DFT results

crystal & symmetry & system & theory & remark & result \\
\hline
Ru(0001) (clean surface) & - & reaction MoO2Cl2 → MoO2Cl* + Cl* at a full inhibitor layer of bis(dimethylamino)dimethylsilane (bound by SiMe2(NMe2)2 → SiC6H17N2* + ½ H2; 1.9 per nm²), surface cell area 1.57 nm², p = 10 Pa & transition-state theory on optB88-vdW//r2SCAN+rVV10 & not checked against measurements; from a constrained structure, not a true saddle; the adsorbed precursor is ionized, so this holds only at about one per cell; the inhibitors move aside, over an unknown barrier; the top may be a constrained point on the way into the layer; with estimated vibrations & log10 of the net rate per site in s⁻¹, ignoring competing reactions (250 °C) 4.2; log10 of the net rate per site in s⁻¹, ignoring competing reactions (400 °C) 3.6; log10 of the net rate per site in s⁻¹, ignoring competing reactions (550 °C) 1.0 \\
molybdenite (MoS2) & P63/mmc, hexagonal & arsenic-for-molybdenum substitution & HSE06 hybrid DFT & - & distance from the As atom to its nearest neighbour, S (charge 0) 2.39 Å; displacement of the As atom from the lattice site (charge 0) 0.06 Å; distance from the As atom to its nearest neighbour, S (charge -1) 2.37 Å; displacement of the As atom from the lattice site (charge -1) 0.25 Å; distance from the As atom to its nearest neighbour, S (charge -2) 2.44 Å; displacement of the As atom from the lattice site (charge -2) 0.01 Å \\
the reaction SiBr2I* → SiBr2* + I* on Si-terminated TiSi(210) (axes b < c < a) & - & - & optB88-vdW//rev-vdW-DF2 & the same calculation in rev-vdW-DF2 missed its lab check; no saddle, as the path falls straight to the products; the top lies below the separated reactants or products & energy of the proposed path's top above the adsorbed reactant -0.08 eV \\
Al & Fm-3m, cubic & complex of a substitutional vanadium atom and an aluminum vacancy, minimum-energy geometry along the jump path & r2SCAN meta-GGA & - & local moment on the solute 1.6 μB; change in the total moment from the defect 1.7 μB \\